Task: estimate the PBE0@PBE result for a (110) slab of zinc-blende SiGe [F$\bar{4}$3m] (3.9 Å film, hydrogen-capped).
Answer: ionisation energy 5.73 eV

Task: estimate the GGA-PBE result for the (110) surface of Mg2SnZnO4 [I4mm] (6.5 Å film).
Answer: ionisation energy 4.24 eV

Q: What does GGA-PBE give for the (001) surface of MgTiO3 [C2/m] (6.4 Å film)?
A: The ionisation energy is 6.89 eV.

Task: estimate the GGA-PBEsol result for a (11$\bar{2}$0) slab of trigonal HgSnNP [P3m1] (7.9 Å film).
Answer: ionisation energy 5.04 eV

Task: estimate the HSE06@PBE result for a (10$\bar{1}$0) slab of WZ InP (10.9 Å film).
Answer: ionisation energy 5.54 eV
In the lab, InP (F-43m) shows an ionisation energy of 5.85 eV.

Q: What does GGA-PBEsol give for a (100) slab of MgSiO$_3$ (about 12 Å thick (on the ordered crystal's own axes), with S for the outermost O)?
A: The ionisation energy is 5.88 eV.

Task: estimate the optB86b-vdW result for a nanosheet of rhombohedral PbHgTe$_2$ [R3m] (1 layer) (remark: doubtful).
Answer: ionisation energy 5.33 eV

Task: estimate the HSE06@PBE result for the (10-10) surface of Pb6SeTe5 [P-3m1] (3.9 Å film).
Answer: ionisation energy 4.79 eV